| formula | system | theory | remark | electronic reaction energy [eV] | reaction free energy with each gas at 1 bar (200 °C) [eV] | reaction free energy with each gas at 1 bar (300 °C) [eV] | reaction free energy with each gas at 1 bar (400 °C) [eV] |
|---|---|---|---|---|---|---|---|
| reaction MoO2(acac)2(g) + 1/4 O2(g) → Mo(s) + 7/2 CH3CHO(g) + 3 CO(g) | acac: acetylacetonate | r²SCAN+rVV10//rev-vdW-DF2 | this method missed its lab check, putting depositions too far uphill | 6.25 | 1.59 | 0.72 | -0.14 |